DFT results

amorphous InGaZnO4, Ga atom (bonded to 4 O; 3.97 Å from the defect) at interstitial H (charge +1; as a hydroxyl; nearest metals Zn at 2.2 Å, Zn at 2.4 Å, Zn at 2.7 Å, In at 2.7 Å and In at 2.9 Å) by r²SCAN (remark: not checked against measurements; a learned potential made the glass; without the cell's charged background, about 0.2 eV higher per unit of positive charge; with the core hole its sign may differ) -> ΔEB(Ga 1s, initial state) with respect to the pristine-film Ga average -0.03 eV, change in the atom's initial-state Ga 1s binding energy on introducing the defect 0.04 eV